Q: What does r2SCAN meta-GGA give for CdHfN2 (space group R-3m)?
A: The unit-cell parameter a is 3.286 Å, the lattice parameter c is 16.27 Å, the mass density is 10.45 g/cm^3, the mean nearest-neighbour distance is 2.276 Å, the shortest bond length from Cd to its first coordination sphere is 2.461 Å and the d<sub>max</sub> from Cd to its first coordination shell is 2.461 Å.